Simulation summary

α-Al2O3, Ag(i) defect by DD-RSH-CAM (remark: this charge state isn't settled) -> distance from the Ag atom to its nearest neighbour, Al (charge -2) 2.20 Å, distance from the Ag atom to its nearest neighbour, Al (charge -3) 2.28 Å